We ran ωB97M-V//ωB97X-D3(BJ) on gaseous In(vinyl)2 (name: divinylindium) and found that its cation relaxation energy (E_relaxed − E_neutral geometry) is -1.13 eV and its energy of the relaxed anion relative to the anion at the neutral geometry is -0.49 eV.

We ran ωB97M-V//ωB97X-D3(BJ) on gaseous SiHEt3 (name: triethylsilane) and found that its cation relaxation energy (E_relaxed − E_neutral geometry) is -0.90 eV.

We ran ωB97M-V//ωB97X-D3(BJ) on gaseous MoO2(NEt2) (name: (diethylamido)dioxomolybdenum) and found that its cation relaxation energy (E_relaxed − E_neutral geometry) is -0.32 eV and its energy of the relaxed anion relative to the anion at the neutral geometry is -0.15 eV.

When gaseous AsH(OMe) (name: hydrido(methoxo)arsenic) is calculated with ωB97M-V//ωB97X-D3(BJ), the cation relaxation energy (E_relaxed − E_neutral geometry) is -0.24 eV and the energy of the relaxed anion relative to the anion at the neutral geometry is -0.24 eV.

When gaseous AsH(iPr) (name: hydrido(isopropyl)arsenic) is calculated with ωB97M-V//ωB97X-D3(BJ), the E(cation, rearranged minimum) − E(cation, neutral geometry) is -0.58 eV and the energy of the relaxed anion relative to the anion at the neutral geometry is -0.05 eV.

When gaseous Se(SiMe3)Cl (name: chloro(trimethylsilyl)selenium) is calculated with ωB97M-V//ωB97X-D3(BJ), the cation relaxation energy (E_relaxed − E_neutral geometry) is -0.30 eV and the energy of the relaxed anion relative to the anion at the neutral geometry is -1.47 eV.

We ran ωB97M-V//ωB97X-D3(BJ) on gaseous InH2(OiPr) (name: dihydrido(isopropoxo)indium) and found that its cation relaxation energy (E_relaxed − E_neutral geometry) is -0.73 eV and its energy of the relaxed anion relative to the anion at the neutral geometry is -0.56 eV.

When gaseous IrCl3 (name: iridium trichloride) is calculated with ωB97M-V//ωB97X-D3(BJ) (remark: a ground state's spin is unsure), the cation relaxation energy (E_relaxed − E_neutral geometry) is -0.17 eV and the energy of the relaxed anion relative to the anion at the neutral geometry is -0.33 eV.

When gaseous HfCp2H2 (name: bis(cyclopentadienyl)dihydridohafnium) is calculated with ωB97M-V//ωB97X-D3(BJ), the E(cation, rearranged minimum) − E(cation, neutral geometry) is -2.13 eV.

When gaseous Ru(C2H4) (name: (ethylene)ruthenium) is calculated with ωB97M-V//ωB97X-D3(BJ), the cation relaxation energy (E_relaxed − E_neutral geometry) is -0.24 eV.

We ran ωB97M-V//ωB97X-D3(BJ) on gaseous GaMe3(CO) (name: carbonyltrimethylgallium) and found that its cation relaxation energy (E_relaxed − E_neutral geometry) is -0.99 eV.

We ran ωB97M-V//ωB97X-D3(BJ) on gaseous GeMe3(OtBu) (name: (tert-butoxy)trimethylgermane) and found that its cation relaxation energy (E_relaxed − E_neutral geometry) is -0.48 eV.

When gaseous W(CO)5(OH2) (name: aquapentacarbonyltungsten) is calculated with ωB97M-V//ωB97X-D3(BJ), the cation relaxation energy (E_relaxed − E_neutral geometry) is -0.35 eV and the anion relaxation energy, E(relaxed) − E(at neutral geometry), for an anion in loosely bound fragments is -0.53 eV.

We ran ωB97M-V//ωB97X-D3(BJ) on gaseous WCl5(NCO) (name: pentachloro(isocyanato)tungsten) and found that its cation relaxation energy (E_relaxed − E_neutral geometry) is -1.16 eV and its energy of the relaxed anion relative to the anion at the neutral geometry is -0.23 eV.

When gaseous OF2 (name: oxygen difluoride) is calculated with ωB97M-V//ωB97X-D3(BJ), the cation relaxation energy (E_relaxed − E_neutral geometry) is -0.29 eV.

We ran ωB97M-V//ωB97X-D3(BJ) on gaseous FeI(CO)3 (name: tricarbonyliodoiron) (remark: a ground state's spin is unsure) and found that its cation relaxation energy (E_relaxed − E_neutral geometry) is -0.72 eV.

When gaseous RhHCl2 (name: dichlorohydridorhodium) is calculated with ωB97M-V//ωB97X-D3(BJ) (remark: a ground state's spin is unsure), the E(cation, rearranged minimum) − E(cation, neutral geometry) is -1.33 eV and the energy of the relaxed anion relative to the anion at the neutral geometry is -0.16 eV.

We ran ωB97M-V//ωB97X-D3(BJ) on gaseous NHBr (name: bromohydridonitrogen) (remark: a ground state's spin is unsure) and found that its cation relaxation energy (E_relaxed − E_neutral geometry) is -0.29 eV.

We ran ωB97M-V//ωB97X-D3(BJ) on gaseous NCl2Br (name: bromodichloroamine) and found that its cation relaxation energy (E_relaxed − E_neutral geometry) is -0.80 eV and its change in the anion's energy on relaxing from the neutral's geometry (the anion is much stretched) is -1.27 eV.

We ran ωB97M-V//ωB97X-D3(BJ) on gaseous SiI(NMe2)2 (name: bis(dimethylamido)iodosilicon) and found that its cation relaxation energy (E_relaxed − E_neutral geometry) is -1.35 eV and its energy of the relaxed anion relative to the anion at the neutral geometry is -1.05 eV.

We ran ωB97M-V//ωB97X-D3(BJ) on gaseous WO2S (name: dioxosulfidotungsten) and found that its cation relaxation energy (E_relaxed − E_neutral geometry) is -0.27 eV and its energy of the relaxed anion relative to the anion at the neutral geometry is -0.33 eV.

We ran ωB97M-V//ωB97X-D3(BJ) on gaseous GeMe3(NEt2) (name: (diethylamino)trimethylgermane) and found that its cation relaxation energy (E_relaxed − E_neutral geometry) is -0.48 eV.

We ran ωB97M-V//ωB97X-D3(BJ) on gaseous TiF4(SMe2) (name: (dimethyl sulfide)tetrafluorotitanium) and found that its energy change on geometry relaxation after vertical ionization of the neutral (cation breaks into loosely associated fragments) is -1.14 eV and its energy of the relaxed anion relative to the anion at the neutral geometry is -0.88 eV.

When gaseous TeMeBr (name: bromo(methyl)tellurium) is calculated with ωB97M-V//ωB97X-D3(BJ), the cation relaxation energy (E_relaxed − E_neutral geometry) is -0.05 eV and the energy of the relaxed anion relative to the anion at the neutral geometry is -1.06 eV.

We ran ωB97M-V//ωB97X-D3(BJ) on gaseous TaClBr4 (name: tetrabromochlorotantalum) and found that its E(cation, rearranged minimum) − E(cation, neutral geometry) is -0.97 eV and its energy of the relaxed anion relative to the anion at the neutral geometry is -0.32 eV.

When gaseous InEtCl (name: chloro(ethyl)indium) is calculated with ωB97M-V//ωB97X-D3(BJ), the cation relaxation energy (E_relaxed − E_neutral geometry) is -0.98 eV and the energy of the relaxed anion relative to the anion at the neutral geometry is -0.38 eV.

We ran ωB97M-V//ωB97X-D3(BJ) on gaseous Mo(NtBu)2H (name: bis(tert-butylimido)hydridomolybdenum) and found that its cation relaxation energy (E_relaxed − E_neutral geometry) is -0.50 eV.

We ran ωB97M-V//ωB97X-D3(BJ) on gaseous AsCl2(NEtMe) (name: dichloro(ethylmethylamino)arsine) (remark: the ion is at best metastable) and found that its cation relaxation energy (E_relaxed − E_neutral geometry) is -0.69 eV.

We ran ωB97M-V//ωB97X-D3(BJ) on gaseous CoH(chd) (name: (1,3-cyclohexadiene)hydridocobalt) (remark: spin-contaminated) and found that its E(cation, rearranged minimum) − E(cation, neutral geometry) is -0.96 eV.

When gaseous AlMe2(OEt) (name: ethoxodimethylaluminium) is calculated with ωB97M-V//ωB97X-D3(BJ), the cation relaxation energy (E_relaxed − E_neutral geometry) is -0.68 eV.

When gaseous NbO(NH2)3 (name: triamidooxoniobium) is calculated with ωB97M-V//ωB97X-D3(BJ) (remark: a structure keeps a stray imaginary mode), the cation relaxation energy (E_relaxed − E_neutral geometry) is -0.23 eV.

When gaseous In(SH)3 (name: tris(sulfanyl)indium) is calculated with ωB97M-V//ωB97X-D3(BJ), the cation relaxation energy (E_relaxed − E_neutral geometry) is -0.63 eV and the energy of the relaxed anion relative to the anion at the neutral geometry is -1.24 eV.